Simulation summary

Rb2NbI5Br (space group I4mm); r2SCAN+rVV10; electron mass m* in the basal (ab) plane 1.4 m0; electron effective mass me* along the c direction 0.84 m0